Calculated properties

Crystal & Symmetry & experiment & Theory & Formation energy [eV per atom] \\
\hline
SiBO$_3$Cl & P$\bar{1}$ & - & vdW-DF-cx & -2.33 \\
PuK$_2$Cl$_6$ & C2/m & - & r2SCAN+rVV10 & -2.25 \\
HfNiGe & P63mc & - & DFT-r2SCAN & -0.77 \\
In$_3$YCl$_6$ & P2$_1$/c & - & r2SCAN+rVV10 & -1.68 \\
Ni$_2$Cd$_5$O$_8$ & Immm & - & DFT-r2SCAN & -1.13 \\
PdMgHo & P$\bar{6}$2m & - & DFT-r2SCAN & -0.71 \\
MnO2 & C2/m & MnO2 (pyrolusite, P42/mnm): formation enthalpy = -520.9 kJ/mol (298 K) & r2SCAN+U & -1.82 \\
Ba$_2$C$_2$S & P4/nmm & - & DFT-r2SCAN & -1.01 \\
Cs$_2$Xe$_6$S & Fm$\bar{3}$m & - & DFT-r2SCAN & 0.09 \\
cubic perovskite VBaO$_3$ & - & - & DFT-r2SCAN & -2.96 \\
V$_2$AcCaO$_6$ & Imm2 & - & DFT-r2SCAN & -3.15 \\
CuBi$_2$O$_2$Br$_3$ & P4/nmm & - & vdW-DF3-opt2 & -0.99 \\
RuP$_4$ & P2$_1$/c & - & r2SCAN+rVV10 & -0.53 \\
Ga2SnCl8 & C2/m & - & optB86b-vdW & -1.25 \\
TlScF4 & I4/mcm & - & DFT-r2SCAN & -3.48 \\
CuSeS & P2$_1$3 & - & DFT-r2SCAN & -0.14 \\